Calculated properties

| Formula | Space group | System | Method | Remark | E_form [eV per atom] |
|---|---|---|---|---|---|
| In4AlSb5 | R-3m | - | PET-MAD-S 1.6 (machine-learned potential) | - | -0.03 |
| LuSeH | P-6m2, no. 187 | - | SCAN | - | -1.51 |
| WFe2Ni | P4/mmm, no. 123 | - | r2SCAN-L | - | 0.08 |
| C4H12AgN2O6 | C2/c, no. 15 | - | TM | doubtful: it includes the strain energy of another functional's geometry | -0.58 |
| MgAl2GeO6 | P-3m1 | - | r2SCAN+D3(BJ) | - | -2.73 |
| AgMg5 | I4/mcm, no. 140 | - | PET-OMat-S (machine-learned potential) | - | -0.01 |
| CuAgSb2S4 | Pmn21, no. 31 | - | PBEsol | - | -0.25 |
| Cu2ZnGeTe3Se | Amm2 | Cm order with 42% unlike pairs | PBEsol | - | -0.17 |
| Nb3Fe2Au | P4/mmm, no. 123 | - | r2SCAN | doubtful: it includes the strain energy of another functional's geometry | 0.06 |
| K3RbCl8F4 | I4/mmm, no. 139 | - | PET-MAD-S 1.6 (machine-learned potential) | - | -1.55 |
| TiV3In2Si2 | P3m1 | - | r2SCAN+D3(BJ) | - | -0.01 |
| HfNbN | P4/nmm | - | mBEEF | - | -1.18 |
| Cd3Mg5Te8 | R3m, no. 160 | - | PET-MAD-S 1.6 (machine-learned potential) | - | -0.90 |
| Au6Pd2Sn3Sb | Pmm2, no. 25 | - | r2SCAN | doubtful: it includes the strain energy of another functional's geometry | 0.10 |
| Ti2ScN | P63/mmc, no. 194 | - | rMS-RPBEl | doubtful: it includes the strain energy of another functional's geometry | -0.78 |
| TiOI2 | R3m, no. 160 | - | rev-vdW-DF2 | - | -1.59 |